{"compound": "bare Ru(0001)", "system": "reaction HfCp2Me2 → C12H15Hf* + H* (by C-H scission; HfCp2Me2 = bis(cyclopentadienyl)dimethylhafnium) at a full inhibitor layer of butanal (bound by butanal → C4H7O* + ½ H2; 3.8 per nm²), 1.57 nm² cell, gas at 10 Pa", "method": "transition-state theory on r²SCAN+rVV10", "remark": "not checked against measurements; the inhibitors move aside, over an unknown barrier; with estimated vibrations", "base-10 logarithm of the Arrhenius A factor for reaction from the adsorbed precursor state in s⁻¹ at 250 °C": 10.6, "log10 of the forward rate constant from the adsorbed state (s⁻¹) at 250 °C": -6.7}
{"compound": "amorphous HfO2 surface bearing 6.7 OH groups per nm²", "system": "trichloro(cyclopentadienyl)hafnium adsorbed on a full inhibitor layer of aniline (bound by aniline + OH* → C6H6N* + H2O; 4.2 per nm²), 1.19 nm² supercell", "method": "transition-state theory on optB88-vdW//r²SCAN+rVV10", "remark": "not checked against measurements; one patch of a glass that a learned potential made; with estimated vibrations", "log10 of the first-order rate constant for molecular desorption in s⁻¹ at 150 °C": 10.1, "log10 of the first-order rate constant for molecular desorption in s⁻¹ at 250 °C": 11.6, "log10 of the first-order rate constant for molecular desorption in s⁻¹ at 350 °C": 12.6}
{"compound": "amorphous Al2O3 surface bearing 7.2 OH groups per nm²", "system": "GaCl3 adsorbed on a full inhibitor layer of aniline (bound by aniline + OH* → C6H6N* + H2O; 4.5 per nm²), less one molecule per cell,, in-plane cell area 1.11 nm², pressure of the gas 10 Pa", "method": "transition-state theory on rev-vdW-DF2//r²SCAN+rVV10", "remark": "not checked against measurements; it binds more strongly between the inhibitors; one patch of a glass that a learned potential made; rates may be too high at low temperature; the slab has a lower form; with estimated vibrations", "log₁₀ of the equilibrium fractional surface coverage of the undissociated molecule at 250 °C, reactions excluded": -4.3}
{"compound": "bare (110) face of molybdenum", "system": "MoO2Cl2 adsorbed on a full inhibitor layer of (dimethylamino)dimethyl(3,3,3-trifluoropropyl)silane (bound by SiMe2(C2H4CF3)(NMe2) → SiC7H15NF3* + ½ H2; 2.0 per nm²), 1.54 nm² supercell", "method": "r²SCAN+rVV10", "remark": "not checked against measurements; the adsorbed precursor is ionized, so this holds only at about one per cell", "molecular E_ads, negative for exothermic adsorption [eV]": -0.85}
{"compound": "bare (110) face of tungsten", "system": "reaction [C6H5O]* + Hf(NMe2)4 → NMe2* + [C6H5O]Hf(NMe2)3* (Hf(NMe2)4 = tetrakis(dimethylamido)hafnium) at a full inhibitor layer of phenol (bound by phenol → C6H5O* + ½ H2; 2.7 per nm²), 1.48 nm² supercell", "method": "r²SCAN+rVV10", "remark": "not checked against measurements; an unconfirmed saddle", "ETS − E(separated reactants) [eV]": 0.28, "activation barrier from the adsorbed state [eV]": 1.31}
{"compound": "O-MoO2Br*-bearing amorphous Ta2O5 surface with 4.7 OH per nm², made by O-H* + MoO2Br2 → O-MoO2Br* + HBr", "system": "reaction MoO2Br* + H2 → MoHO2* + HBr, 1.27 nm² supercell", "method": "optB88-vdW//r²SCAN+rVV10", "remark": "not checked against measurements; one patch of a glass that a learned potential made; the adsorbed and transition states count from slightly different forms of the surface; the precursor's own reaction is doubtful; the slab has a lower form", "activation barrier from the adsorbed state [eV]": 1.59}
{"compound": "bare c-TaN(100) (distorted)", "system": "MoCl5 adsorbed, 1.54 nm² supercell", "method": "transition-state theory on optB88-vdW//r²SCAN+rVV10", "remark": "not checked against measurements; a structure isn't fully relaxed; includes a rearrangement of the surface; its electronic state is in doubt; the ideal slab's distortion is peculiar to this cell", "Arrhenius Ea for molecular desorption at 250 °C [eV]": 7.37, "log10 of the first-order rate constant for molecular desorption in s⁻¹ at 150 °C": -68.4, "log10 of the first-order rate constant for molecular desorption in s⁻¹ at 250 °C": -51.6, "log10 of the first-order rate constant for molecular desorption in s⁻¹ at 350 °C": -40.2, "log10 of the first-order rate constant for molecular desorption in s⁻¹ at 450 °C": -32.0}
{"compound": "native oxide of Co metal (wurtzite CoO(0001) model, 5.7 bridging OH groups per nm²)", "system": "reaction C4H9O3P* + H* + H2O → BuPO3H2 + OH* at a full inhibitor layer of butylphosphonic acid (bound by BuPO3H2 → PC4H10O3* + H*; 2.8 per nm²), in-plane cell area 1.40 nm², pressure of the gas 10 Pa", "method": "transition-state theory on optB88-vdW//r²SCAN+rVV10", "remark": "r2SCAN+rVV10 missed its lab check on layers' densities and losses; a higher saddle may lie on the way; an unconfirmed saddle; this method nearly closes the oxide's gap; with estimated vibrations", "log10 of the reaction probability per impingement at T = 250 °C": -12.3}
{"compound": "amorphous SiO2 surface bearing 4.1 OH groups per nm²", "system": "reaction O-H* + HfCl4 → O-HfCl3* + HCl at a full inhibitor layer of octylphosphonic acid (bound by OctPO3H2 + OH* → PC8H18O3* + H2O; 4.1 per nm²), less one molecule per cell,, in-plane cell area 1.45 nm², pressure of the gas 10 Pa", "method": "transition-state theory on HSE06-D3(BJ)//r²SCAN+rVV10", "remark": "not checked against measurements; from a constrained structure, not a true saddle; one patch of a glass that a learned potential made; the reference layer relaxed to a lower form; the slab has a lower form; the top may be a constrained point on the way into the layer; with estimated vibrations", "log10 of the forward rate constant from the adsorbed state (s⁻¹) at 250 °C": 8.3}
{"compound": "O-terminated TiN(111) with 1 ML O on the sites of the next N layer and H on 1/3 of the O atoms", "system": "reaction O-H* + Ru(PhEt)(Et-chd) → O-Ru(PhEt)(Et-chd·H)* (Ru(PhEt)(Et-chd) = (1-ethyl-1,4-cyclohexadiene)(ethylbenzene)ruthenium), 0.93 nm² supercell", "method": "rev-vdW-DF2//r²SCAN+rVV10", "remark": "r2SCAN+rVV10 missed its lab check on barriers; a higher saddle may lie on the way", "ETS − E(separated reactants) [eV]": 0.53}
{"compound": "amorphous MoO3 with 4.1 OH per nm² (a model of molybdenum's native oxide)", "system": "reaction O-H* + Ru(EtCp)(NC4H4) → O-Ru(NC4H4)* + EtCpH (Ru(EtCp)(NC4H4) = (ethylcyclopentadienyl)(pyrrolyl)ruthenium), 1.46 nm² cell, gas at 10 Pa", "method": "transition-state theory on rev-vdW-DF2//r²SCAN+rVV10", "remark": "this method missed its lab check on sticking probabilities; one patch of a glass that a learned potential made", "log10 of the forward rate constant from the adsorbed state (s⁻¹) at 250 °C": -1.8}
{"compound": "amorphous Si3N4 slab terminated by F (4.3 per nm²) and NH (4.3 per nm²)", "system": "reaction N-H* + Ru(EtCp)2 → N-Ru(EtCp)* + EtCpH (Ru(EtCp)2 = bis(ethylcyclopentadienyl)ruthenium), 1.16 nm² supercell", "method": "ωB97M-V//r²SCAN+rVV10", "remark": "r2SCAN+rVV10 missed its lab check on barriers; its edge-sharing tetrahedra may be unusually reactive; one patch of a glass that a learned potential made; the slab has a lower form", "ETS − E(separated reactants) [eV]": 1.92}
{"compound": "bare Rh(111)", "system": "reaction HfCl4 → HfCl3* + Cl* at a full inhibitor layer of (dimethylamino)trimethylsilane (bound by SiMe3(NMe2) → SiC5H14N* + ½ H2; 2.0 per nm²), less one molecule per cell,, 0.99 nm² cell", "method": "r²SCAN+rVV10", "remark": "r2SCAN+rVV10's magnetism here may be an artefact", "dTS(Hf–Cl), reacting atoms [angstrom]": 3.10, "dTS(Hf–Rh), reacting atoms [angstrom]": 2.63, "dTS(Cl–Rh), reacting atoms [angstrom]": 3.48}
{"compound": "H/Si(110) (1 H on each first-layer Si)", "system": "RuO4 adsorbed, 1.25 nm² supercell", "method": "r²SCAN+rVV10", "remark": "not checked against measurements; a lower, reacted state exists; an electron probably moves on adsorption", "molecular E_ads, negative for exothermic adsorption [eV]": -0.35}
{"compound": "bare Cu(111)", "system": "reaction Ru(tmm)(CO)3 → Ru(tmm)(CO)2* + CO* (Ru(tmm)(CO)3 = tricarbonyl(trimethylenemethane)ruthenium), 0.88 nm² cell", "method": "rev-vdW-DF2//r²SCAN+rVV10", "remark": "r2SCAN+rVV10 missed its lab check on barriers; an approximate top, which may be no true saddle", "ETS − E(separated reactants) [eV]": -0.05}
{"compound": "hydroxylated monoclinic ZrO2(-111), with 4.5 bridging OH per nm²", "system": "reaction [C2H5O]* + Ru(tmm)(CO)3 → [C2H5O]Ru(tmm)(CO)2* + CO (Ru(tmm)(CO)3 = tricarbonyl(trimethylenemethane)ruthenium) at a full inhibitor layer of ethanol (bound by EtOH + OH* → C2H5O* + H2O; 4.5 per nm²), less one molecule per cell,, 1.33 nm² cell", "method": "r²SCAN+rVV10", "remark": "not checked against measurements", "energy change of reaction from isolated reactants to adsorbed products [eV]": 0.73, "overall energy change of reaction from isolated reactants to isolated products [eV]": 0.80}